Formula & Symmetry & System & Functional & Theoretical E$_g$ [eV] \\
\hline
LaGaSe2 & Pmc21 & - & r²SCAN & 0.85 \\
tetragonal InRh$_2$Hf$_2$ & P4/mbm & (100) surface plane, 3.8 Å thick layer & HSE06 & 0.00 \\
LaBiO2Se & P21/m & (010) surface, 8.1 Å film & PBEsol+D3 & 2.21 \\
trigonal Mg$_2$CaPAs & P3m1 & - & evGW0@r²SCAN & 2.41 \\
tetragonal AgZr$_2$Hf & P4/mmm & (110) surface plane, 8.9 Å thick layer & HSE12s & 0.00 \\
rhombohedral BiSn$_2$Zn & R3m & - & HSE06 & 0.00 \\
Zn$_5$Cu$_4$Pd & - & (110) film, ~8 Å thick, outermost Zn replaced by Mg & HSE06 & 0.00 \\
trigonal PtSrTeO$_6$ & P312 & - & r²SCAN+rVV10 & 2.73 \\
monoclinic ZrTeSe$_4$ & P2/m & sheet, thickness 1 layer & rev-vdW-DF2 & 1.00 \\
Zn$_2$CuTa & - & (110) film, ~8 Å thick, outermost Cu replaced by Au & r²SCAN & 0.00 \\
CoNi3Cu3 & R3m & (11-20) surface, 3.7 Å film & PBEsol+DMFT & 0.00 \\
monoclinic USb$_2$O$_6$ & C2/m & - & HISS & 3.30 \\